Crystal	Space group	Case	Method	Theoretical widest gap in the density of states around EF [eV]	Theoretical energy separation between the highest filled and lowest empty states [eV]	lab value
Sn4TeS7	-	sheet	HSE	1.573	1.573	-
Zn6S3Se2Te	C222, no. 21	neutral S vacancy (V(S)) (site 1 of 2), 24-site supercell	WC	1.498	1.498	-
SrCa2O3	P-3m1	S substituting for O (next to 3 Ca and 3 Sr), 1 in 12	HSE	4.543	4.543	-
MgHgZnSe3	P3m1	-	DD-RSH-CAM	1.628	1.628	-
stannite copper cadmium tin sulfide	-	substitutional Ru on the Sn site (Ru(Sn)), on 1 of 4 sublattice sites	HSE	1.281	1.281	undoped Cu2CdSnS4 (tetragonal, I-42m): band gap 1.4 eV
Fr2ZnSe2	Ibam, no. 72	-	HSE	2.615	2.615	-
alpha-tellurium dioxide	P41212, no. 92	substitutional In on the Te site (In(Te)), on 1 of 8 sublattice sites	GGA-PBEsol	2.328	0.000	undoped TeO2 (α, P41212): optical gap 3.75 eV
hafnium disulfide	-	substitutional Ti on the Hf site (Ti(Hf)) in a sheet, x_Ti = 25%	sX-LDA	1.130	1.130	-